First-principles data

- Ag2HgGeSe2Te2 in P1, P1 order with 50% unlike pairs: GGA-PBEsol energy relative to the C2 ordering 56.43 meV per atom
- Cs2RbMg12As9 in Cmmm: HSE calculated energy gap 1.7 eV
- In4PAsSb2 in Aem2, at 1 GPa: MACE-MPA-0 (machine-learned potential) V/N 31 A^3/atom
- VCo5Ga6 in Immm, +2% biaxial strain in the (010) plane: GGA-PBEsol V/N 12 A^3/atom
- Rh7Al in Fm-3m: WC DOS near EF (about ±0.2 eV) 0.989 states/eV per atom
- CeMnNiGe2 in I-4m2: MACE-MPA-0 (machine-learned potential) elastic constant C44 62.69 GPa, Poisson's ratio (Hill) 0.247, aggregate compressional wave velocity VP 4.498 km s⁻¹, aggregate shear-wave velocity VS 2.607 km s⁻¹, θD from elastic constants 332.0 K
- Cu2In5GaP4S4 in I-42m: MACE-MPA-0 (machine-learned potential) V/N 24 A^3/atom
- MoCr4Al in F-43m, -0.75% uniaxial strain along [110]: r²SCAN density 7.256 g/cc, mean nearest-neighbour distance 2.501 Å, min. Al–1NN distance 2.773 Å, distance from aluminum to the furthest atom in its first coordination sphere 2.916 Å, average lateral strain 0.227 %
- C4HN5 in P21/c, +0.8% biaxial strain in the (010) plane: r2SCAN+rVV10 electron effective mass 2.52 m₀
- C18H14O2Se2 in P-1, +1.5% biaxial strain in the (010) plane: PBEsol+D3(BJ) calculated energy gap 0.8 eV
- SrIn in P63/mmc: r2SCAN+D3(BJ)-ATM E − E(R-3m) 61.39 meV per atom
- CaLuSeS in P4mm: GGA-PBEsol elastic constant C33 198.8 GPa, elastic constant C44 34.40 GPa, Poisson's ratio (Hill) 0.240, aggregate compressional wave velocity VP 4.779 km s⁻¹, aggregate shear-wave velocity VS 2.794 km s⁻¹, θD from elastic constants 332.1 K